Simulation summary

crystal	case	functional	remark	result
bare Ir(111) slab	C atom (in CH3; bonded to 3 H, and to Ir of the surface) of reacted ZnMe2 (split into CH3Zn (on Ir) and CH3 (on Ir)), surface coverage 0.98 nm⁻²	r²SCAN ΔSCF on r²SCAN+rVV10 geometries	not checked against measurements; other products may be lower	core-level C 1s binding-energy shift (relative to C bonded to 3 H and Zn in gaseous ZnMe2, after adding the adsorbate-free surface's work function) -1.42 eV; initial-state part of the C 1s shift (relative to C bonded to 3 H and Zn in gaseous ZnMe2, after adding the adsorbate-free surface's work function) 1.51 eV; final-state (screening) part of the C 1s shift (relative to C bonded to 3 H and Zn in gaseous ZnMe2, after adding the adsorbate-free surface's work function) -2.93 eV
monoclinic HfO2(-111) hydroxylated to 2.3 bridged and 2.3 terminal OH groups/nm²	C atom (in C4H13HfN2O; bonded to 3 H and N; one of 4 alike) of the adsorbed product of the step O-Hf(NMe2)3* + H2O → O-Hf(NMe2)2(OH)* + HNMe2 (earlier: Hf(NMe2)4 binds at O-H and loses NMe2 as HNMe2), surface coverage 0.76 nm⁻²	HSE06 ΔSCF on r²SCAN+rVV10 geometries	not checked against measurements; the product may have lower forms	C 1s binding energy minus that of C bonded to 3 H and one N in Hf(NMe2)4 gas -0.68 eV
bare Ru(0001) slab	C atom (bonded to 2 H, N and C) of intact adsorbed BuNH2, surface coverage 0.99 nm⁻²	RPBE ΔSCF on r²SCAN+rVV10 geometries	not checked against measurements	core-level C 1s binding-energy shift (relative to C bonded to 2 H, N and C in gaseous BuNH2, after adding the adsorbate-free surface's work function) -0.46 eV
α-cristobalite SiO2(101) slab with single (Q3) silanols at a coverage of 4.9 nm⁻²	C atom (in a molecule with no bond to the surface; bonded to 2 H, N and C; one of 2 alike) of intact adsorbed trimethyl(pyrrolidino)silane, surface coverage 0.61 nm⁻²	HSE06 ΔSCF on r²SCAN+rVV10 geometries	not checked against measurements	core-level C 1s binding-energy shift (relative to C bonded to 2 H, N and C in gaseous SiMe3(NC4H8)) 0.21 eV
bare Mo(110) slab	C atom (bonded to 3 H and C; one of 3 alike) of intact adsorbed (2,4-dimethylpentadienyl)(ethylcyclopentadienyl)ruthenium, surface coverage 0.89 nm⁻²	r²SCAN ΔSCF on r²SCAN+rVV10 geometries	not checked against measurements; partly dissociated, with a bond stretched by over 18%; the hole is probably overscreened in this small cell; a charge-transfer final state, so the main line may lie higher	core-level C 1s binding-energy shift (relative to C bonded to 3 H and C in gaseous Ru(EtCp)(dmpd), 1.52 Å from its heavy neighbour, after adding the adsorbate-free surface's work function) 0.34 eV; final-state (screening) part of the C 1s shift (relative to C bonded to 3 H and C in gaseous Ru(EtCp)(dmpd), 1.52 Å from its heavy neighbour, after adding the adsorbate-free surface's work function) -1.13 eV
OH- and H-passivated Si(100)-2×1 (one of each per dimer, OH lining one side of the row and H the other)	C atom (in a molecule with no bond to the surface; bonded to H and 2 O) of intact adsorbed HCOOH, surface coverage 0.85 nm⁻²	PBEsol ΔSCF on r²SCAN+rVV10 geometries	not checked against measurements; at best metastable, as a reacted form is lower; less sure, as electrons probably drifted into a level that the hole pulls down; a charge-transfer final state, so the main line may lie higher	C 1s core-level shift relative to C bonded to H and 2 O in gas-phase HCOOH -2.97 eV
am-Al2O3 with a surface OH concentration of 7.2 per nm²	C atom (bonded to 3 H and C; 0.8 Å above the adsorbate-free surface's top heavy atom) of intact adsorbed acetylacetone (enol), surface coverage 0.90 nm⁻²	HSE06 ΔSCF on r²SCAN+rVV10 geometries	not checked against measurements; one small patch, and a learned potential made the glass; the surface is metastable, as it has a lower form	C 1s binding energy shift relative to C bonded to 3 H and C in gas-phase Hacac (1.50 Å from its heavy neighbor) 0.11 eV
bare Rh(111) slab	C atom (bonded to 3 H and Si; C-Si 1.86 Å; one of 5 alike) of intact adsorbed SiMe3(NHSiMe3), surface coverage 1.01 nm⁻²	RPBE ΔSCF on r²SCAN+rVV10 geometries	not checked against measurements; at best metastable, as a reacted form is lower	core-level C 1s binding-energy shift (relative to C bonded to 3 H and Si in gaseous SiMe3(NHSiMe3), after adding the adsorbate-free surface's work function) -0.86 eV